compound  symmetry  system  theory  lowest zone-center optical phonon frequency (negative if imaginary) [1/cm]
Zn$_5$S$_3$Te$_2$  C2  +3% uniaxial strain along [010]  PET-OMat-S (machine-learned potential)  70.22